DFT results

interstitial Bi in amorphous Ru₇₂B₂₈, inserted into the largest voids, then relaxed, average over sites
functional: DFT (r2SCAN)
remark: a learned potential made the glass
net Bader charge on Bi at the saddle point of the lowest-barrier jump: 0.51 e
Bader volume of Bi at the saddle point of the lowest-barrier hop: 17.4 Å3
Bi magnetic moment at the saddle point of the easiest hop: 0 μB
nearest-neighbor distance of Bi at the saddle point of the lowest-barrier hop: 2.54 Å

iridium (Ir) (space group Fm3̄m), vacancy-mediated migration of Bi, on the Ir sublattice, in a pair with one Ir vacancy
functional: DFT (r2SCAN)
Bader atomic charge of bismuth in the transition-state configuration: 0.92 e
transition-state bismuth magnetic moment: 0 μB
V_rel (saddle point): 6.3 Å3
shortest Bi-Ir interatomic distance at the saddle point: 2.69 Å

interstitial Bi in amorphous TaC, inserted into the largest voids, then relaxed, average over sites
functional: DFT (r2SCAN)
remark: a learned potential made the glass
Q_B(Bi), relaxed site: -0.14 e
V_Bader(Bi) at the energy minimum: 23.2 Å3
local magnetic moment of Bi in the relaxed position: 0 μB
first-neighbour distance of the Bi atom at its local energy minimum: 2.55 Å

TaN (space group P-6m2), Bi on N's site
functional: DFT (r2SCAN)
partial charge on bismuth from Bader analysis: -0.71 e
Bi site moment, m(Bi): 0 μB
relaxation volume: 24.2 Å3
d_min(Bi-Ta): 2.47 Å
d_min(Bi-N): 2.98 Å

nickel monosilicide (NiSi) (space group Pnma), vacancy-mediated migration of Bi, Si-substitutional, in a pair with V_Si, axes chosen so that c > a > b
functional: DFT (r2SCAN)
Bader charge of Bi in the lowest-energy configuration: 0.40 e
magnetic moment of Bi in the lowest-energy state: 0 μB
relaxation volume in the lowest-energy state: 8.3 Å3
closest Bi-Ni contact in the lowest-energy structure: 2.44 Å
closest Bi-Si contact in the lowest-energy structure: 2.76 Å

dimolybdenum nitride (Mo₂N) (space group I4₁/amd), Bi-on-Mo substitution
functional: DFT (r2SCAN)
partial charge on bismuth from Bader analysis: 0.44 e
Bi site moment, m(Bi): 0 μB
relaxation volume: 10.4 Å3
d_min(Bi-N): 2.36 Å
d_min(Bi-Mo): 2.84 Å

interstitial Bi in amorphous Ru₅₀Ti₅₀, inserted into the largest voids, then relaxed, average over sites
functional: DFT (r2SCAN)
remark: a learned potential made the glass
Q_B(Bi), relaxed site: -0.47 e
V_Bader(Bi) at the energy minimum: 22.6 Å3
local magnetic moment of Bi in the relaxed position: 0 μB
first-neighbour distance of the Bi atom at its local energy minimum: 2.66 Å

Ta₅N₆ (space group P6₃/mcm), Biᵢ diffusion
functional: DFT (r2SCAN)
Bader charge of Bi in the lowest-energy configuration: 1.74 e
magnetic moment of Bi in the lowest-energy state: 0 μB
relaxation volume in the lowest-energy state: 20.0 Å3
closest Bi-N contact in the lowest-energy structure: 2.19 Å